Computed values

[PBEsol] monoclinic Si₆GeC₅ (C2): density ρ = 3.491 g/cm3, mean nearest-neighbour (NN) spacing = 1.841 Å, lattice parameter a = 4.524 Å, cell length b = 13.99 Å, lattice constant c = 4.529 Å, conventional unit cell angle β = 91.54 degrees
[PBE+D3(BJ)] trigonal TaMo₂SnSe₃S₅ (P3m1): density ρ = 6.252 g/cm3, mean nearest-neighbour (NN) spacing = 2.503 Å, lattice parameter a = 3.318 Å, lattice constant c = 24.75 Å, average bond length from S to its 3 closest atoms = 2.459 Å, average bond length from Se to its 3 closest atoms = 2.628 Å